Simulation summary

crystal; space group; case; functional; remark; result
amorphous indium gallium zinc oxide with an atomic ratio of In:Ga:Zn = 3:2:1; -; "Ga atom (bonded to 5 O; 2.54 Å from the defect) at an O vacancy (charge +2; the missing O was bonded to 1 In, 1 Ga and 2 Zn; nearest metals In at 2.2 Å, Zn at 2.3 Å, Ga at 2.5 Å, Zn at 2.6 Å and In at 3.6 Å)"; HSE06 on r2SCAN geometries; "such values missed their lab check; a learned potential made the glass; includes a lasting rearrangement of the glass"; quadrupole coupling C_Q of ⁷¹Ga -13.1 MHz
aluminum trifluoride; -; knocked-on fluorine atom, α-AlF3, recoil atom with 2 Al neighbours, 176 atoms, 0 K, launched along [-0.74 -0.26 1 0.58] at 97° to the nearest bonded neighbour, passing 0.1 Å from the F atom 2.9 Å along the track, one 24.8 eV trajectory; r2SCAN molecular dynamics; -; "time of the highest potential energy 81.7 fs; distance of the struck atom from its site (at the highest potential energy) 2.93 Å; closest Al-Al approach in the cell 2.96 Å; closest Al-F approach in the cell 1.55 Å; closest F-F approach in the cell 1.29 Å"
amorphous In-Ga oxide (In:Ga = 3:1); -; "O atom (neighbours Ga at 1.83 Å (which has 5 O), Ga at 1.99 Å (6 O), In at 2.14 Å (5 O), In at 2.36 Å (5 O); 2.85 Å from the defect) at an O vacancy (charge 0; the missing O was bonded to 4 In; nearest metals In at 1.7 Å, In at 2.3 Å, In at 2.6 Å, In at 2.7 Å and Ga at 2.9 Å)"; r2SCAN with half a core hole; "such values missed their lab check; a learned potential made the glass; it may ionize in a larger cell"; "shift of the onset of the O K-edge absorption (relative to the same atom without the defect) -0.65 eV; shift of the centroid of the O K-edge absorption (relative to the same atom without the defect) -0.26 eV"
indium(III) arsenide; F-43m, #216; compressive loading in the [100] direction, uniaxial stress state; r²SCAN; -; "true compressive stress (at 24% compressive strain) 5.72 GPa; true compressive stress (at 26% compressive strain) 5.75 GPa; true compressive stress (at 28% compressive strain) 5.72 GPa; true compressive stress (at 30% compressive strain) 5.67 GPa"
monoclinic ZrO2; P21/c; Ta on Zr's site next to a vacancy of O, charge 0, spin 1/2, on the O site with 4 Zr at a mean 2.21 Å, about C1 symmetry, nucleus: Zr with 6 O at 2.04 to 2.31 Å, 3.32 Å from the atom with the most spin; PBEsol on HSE06 geometries; "hardly checked against measurements for such a metal; the isotropic part lacks core polarization"; axial ⁹¹Zr hyperfine coupling b (A∥ = a + 2b) 2.35 MHz
CH3OH(ads) → CH2OH(ads) + H(ads) on Ir(111) with 1.9 nm⁻² of preadsorbed hexafluoroacetylacetonate; -; 1.61 nm² cell, hfac: hexafluoroacetylacetonate; harmonic transition-state theory on optB88-vdW//rev-vdW-DF2; "the same calculation in rev-vdW-DF2 missed its lab check on clean surfaces' barriers; any barrier to entering the layer is left out"; log10 of the reaction probability per collision from the gas (300 °C, if the layer doesn't block it) -4.4
adlayer of HfCp on Si-terminated HfSi(210) (axes b < c < a); -; surface cell area 2.14 nm²; RPBE//rev-vdW-DF2; "not checked against measurements; lies above a mixture of thinner and denser layers in rev-vdW-DF2"; "mean formation energy per adsorbate (1.4 per nm², against Hf(s), CH4(g) and H2(g)) 5.80 eV; mean formation energy per adsorbate (1.9 per nm², against Hf(s), CH4(g) and H2(g)) 5.71 eV; mean formation energy per adsorbate (2.3 per nm², against Hf(s), CH4(g) and H2(g)) 5.89 eV; mean formation energy per adsorbate (2.8 per nm², against Hf(s), CH4(g) and H2(g)) 5.82 eV"
amorphous In-Ga-Zn oxide (In:Ga:Zn = 10:1:1); -; In atom (bonded to 6 O at 2.07 to 2.26 Å), defect-free, quenched sample 6; r²SCAN; "such values missed their lab check, which had only other elements; a learned potential made the glass"; "quadrupole coupling C_Q of ¹¹⁵In -90 MHz; field-gradient asymmetry η 0.81"